First-principles data

AM05 predicts that YScAg3 (Cmcm) (remark: doubtful: it includes the strain energy of another functional's geometry) has an enthalpy of mixing ΔH_mix from the I4/mmm end members Sc2Ag3 and Y2Ag3 of 13.74 meV atom⁻¹.